Simulation summary

| Crystal | Space group | Functional | DOS at the Fermi level (SOC included) [per eV per atom] | Cohesive energy including spin-orbit coupling [eV atom⁻¹] |
|---|---|---|---|---|
| Hf5ZrRu6 | Cmmm | r2SCAN | 0.16 | 6.87 |